formula & space group & experiment & theory & remark & result \\
\hline
Sr3SiO5 & I4/mcm & - & r2SCAN0 & - & theoretical least direct gap 6.86 eV; density 4.90 g/cm³; energy above competing phases 10 meV/atom \\
Al1 Li1 Mg1 Mo3 O12 & P$\bar{1}$ & - & DFT-HSE06 & - & theoretical least direct gap 5.27 eV; theoretical band gap with spin-orbit coupling 5.27 eV; density 3.61 g/cm³; energy above competing phases 0 meV/atom \\
Cu2CdGeTe3S & Cm & - & r2SCANh & - & theoretical least direct gap 0.80 eV; theoretical band gap with spin-orbit coupling 0.68 eV; density 5.78 g/cm³; energy above competing phases 25 meV/atom \\
PrP$_5$ (praseodymium pentaphosphide) & P2$_1$/m & - & DFT-HSE06 & 4f levels left out & theoretical least direct gap 1.44 eV \\
chalcopyrite lithium gallium telluride & - & band gap 2.31 eV (chalcopyrite), band gap 2.41 eV (chalcopyrite, single crystal, 298 K) & DFT-HSE06 & - & theoretical least direct gap 2.57 eV; theoretical band gap with spin-orbit coupling 2.22 eV; density 4.59 g/cm³; energy above competing phases -36 meV/atom \\
Ca1 P2 Zn2 & P$\bar{3}$m1 & - & DFT-HSE06 & - & theoretical least direct gap 1.97 eV \\
CuInSiSe4 & I-4 & - & DFT-HSE06 & - & theoretical least direct gap 2.15 eV \\
SrSn2O5 & Cmce & - & DFT-HSE06 & - & theoretical least direct gap 3.15 eV; theoretical band gap with spin-orbit coupling 3.15 eV \\